Computed values

At the DFT (PBEsol) level, ordered SnS1.75Se0.25 in #160 (4.5 GPa) (remark: without LO-TO splitting) shows a top zone-centre optical mode of 330 cm-1.